Simulation summary

InAlVF6 [P312], at 300 K by r2SCAN+U -> cubic force at classical thermal amplitudes (% of harmonic) 18, percentage contribution of four-phonon processes to the scattering of heat-carrying phonons 26, tunnelling contribution as a percentage of thermal conductivity 17